r2SCAN run on Hg(HF₂)₂ (space group Fddd) finished: electron effective mass = 0.48 mₑ
r2SCAN run on Pd₃AgZn (space group C2/m) finished: minimum Pd–Zn interatomic distance = 2.58 Å, distance between nearest silver atoms = 2.76 Å
HSE06 run on YNiPuO₆ (space group P3̄1c) finished: computed minimum direct energy gap = 2.68 eV
r2SCAN run on Ti3VGa2N2 (space group P3m1) finished: slope of ln(magnetic moment) vs. ln(volume) = 3.79, hydrostatic bulk modulus = 170 GPa